1. Co_Al at the coincidence-site-lattice interface between Al-terminated θ-CuAl<sub>2</sub>(001) and N-terminated WC-type TaN(0001), substituting for Al 2.9 Å from the interface plane, one solute atom per 1.08 nm², matched at 3:15 surface cells, rotated by 15°, TaN strained by 0.1% and -3.7%: r2SCAN (remark: not checked against measurements; an idealized interface, with no sites tried inside the TaN) segregation energy from a substitutional site in bulk CuAl2 (negative if bound) -1.09 eV
2. substitutional Ge on Cu sites at the (101)[010] symmetric tilt grain boundary of θ-phase CuAl<sub>2</sub>, one solute atom per 0.92 nm²: RPBE (remark: not checked against measurements; a lower structure of the clean boundary exists) segregation energy from a substitutional site in bulk CuAl2 (negative if bound) (most stable site) -0.07 eV